Crystal  Symmetry  System  Method  Remark  Surface energy σ [J/m2]
CuFeSb  R3m, no. 160  (11-20) facet, 6.1 Å thick film  HSE06  doubtful: it includes the strain energy of another functional's geometry  0.79
Pb2U  Cmmm, no. 65  (100) facet, 6.7 Å thick film  HSE06  doubtful: it includes the strain energy of another functional's geometry  1.16
MgLa2ZrO6  P21/c  (010) surface, 8.6 Å film  r2SCAN  -  1.27
Mg2YAu  Cmcm  (001) surface, 12.0 Å film  r2SCAN  -  1.03
Ag2KO4V  I-42m, no. 121  (100) facet, 11.6 Å thick film  PBEsol  -  0.34
BiInSe3  Pnma, no. 62  (100) facet, 4.9 Å thick film  r2SCAN  -  0.23
AgBaSi  P63/mmc, no. 194  (11-20) facet, 8.7 Å thick film  LDA  doubtful: it includes the strain energy of another functional's geometry  0.98
AsS2Sc3  P-3m1, no. 164  (10-10) facet, 9.6 Å thick film  r2SCAN+SOC  -  1.29
Mn2ZnC  R-3m  (11-20) surface, 7.0 Å film  PBEsol  -  2.41
CaSr8  I4/mmm, no. 139  (100) facet, 12.4 Å thick film  PET-OMat-S (machine-learned potential)  -  0.34
Cd3Mg2S4Se  R3m, no. 160  (11-20) facet, 4.1 Å thick film  r2SCAN  -  0.43
BiCaMg2P  P3m1, no. 156  (11-20) facet, 4.5 Å thick film  AM05  doubtful: it includes the strain energy of another functional's geometry  0.60